Computed values

crystal & case & method & remark & result \\
\hline
isolated slab with 8 metal-atom layers built from bulk P21/c ZrO$_{2}$ in the (011) orientation & biaxially strained by +1.5%, no adsorbates & one-shot HSE06 on r2SCAN+rVV10 orbitals and geometries & this method missed its lab check; the k-mesh can miss a band edge & mean bulk-based ionization potential (IP) of the top and bottom surfaces 6.89 eV \\
a free-standing (-111) film of 5 cation layers cut from monoclinic (P21/c) Hf0.5Zr0.5O2 & Hf and Zr in alternate planes, at -1.5% biaxial strain, bare & one-shot HSE06 on r2SCAN+rVV10 orbitals and geometries & this method missed its lab check; the k-mesh can miss a band edge & depth of the bulk valence band maximum below the higher of the two surface vacuum levels 8.13 eV; depth of the bulk valence band maximum below the lower of the two surface vacuum levels 8.09 eV \\
unsupported ultrathin film of rutile-phase SnO$_{2}$ (P42/mnm) consisting of 6 cation planes parallel to (100) & 2×1 slab model with a 30 Å² cross section, 1 NH$_{3}$ added to each of its two faces & r2SCAN+rVV10 & not checked against measurements; sensitive to the arrangement of H; the k-mesh can miss a band edge & E$_{vac}$ − E$_{VBM}$ averaged over both surfaces 6.36 eV; electron affinity averaged over both surfaces 4.20 eV; calculated electronic band gap (counting any surface states) 2.2 eV \\
vacuum-separated HfO$_{2}$ (110) slab containing 6 cation planes and constructed from the tetragonal structure (space group P42/nmc) & orientation given for a 3.6 × 3.6 × 5.2 Å bulk cell, top and bottom each with 2 × (O exchanged for 2 F) per 26 Å² & HSE06 on r2SCAN+rVV10 geometries & not checked against measurements; it may have no barrier to the lower form; only metastable; the k-mesh can miss a band edge & E$_{vac}$ − E$_{VBM}$ averaged over both surfaces 8.81 eV; electron affinity averaged over both surfaces 2.59 eV; calculated electronic band gap (counting any surface states) 6.2 eV \\
vacuum-separated HfO$_{2}$ (101) slab containing 6 cation planes and constructed from the tetragonal structure (space group P42/nmc) & indexed on a 3.6 × 3.6 × 5.2 Å cell, bare, doped with 1 Al for Hf and 1 interstitial H per 45 Å² cell, dopants in the outermost cation layer & r2SCAN+rVV10 & not checked against measurements; includes the doped film's leaving its phase; the k-mesh can miss a band edge & ionization energy of the surface near the dopants 4.47 eV; energy from the valence band maximum to the vacuum level at the far face 7.25 eV; surface electron affinity on the side of the slab closer to the dopants 1.64 eV; electron affinity (EA) at the face farther from the dopants 4.42 eV; calculated electronic band gap (counting any surface states) 2.8 eV \\